r²SCAN+SOC run on tetragonal ordered AlSb0.5As0.5 (space group P-4m2, tetragonal) (remark: The undoped crystal's own electrons and holes change the coefficient by 10 μV/K or more up to 10¹⁸ per cm³ at 900 K, and the second set's often at heavier doping and lower temperature too. Those values hang on the gap, and on giving electrons and holes the same relaxation time. r2SCAN usually makes a gap too narrow. HSE06 gives these bands a gap of 1.14 eV) finished: undoped Seebeck coefficient with scattering by density of states (600 K) = -597 μV/K, undoped Seebeck coefficient with scattering by density of states (900 K) = -427 μV/K
HSE06+SOC run on tetragonal ordered Cd0.2Zn0.8O (space group I-4m2, tetragonal), hole-type charge carriers finished: Seebeck coefficient at 900 K (doping 1e+18 per cm³) = 807 μV/K, Seebeck coefficient at 900 K (doping 1e+19 per cm³) = 609 μV/K, Seebeck coefficient at 900 K (doping 1e+20 per cm³) = 411 μV/K, Seebeck coefficient at 900 K (doping 1e+21 per cm³) = 220 μV/K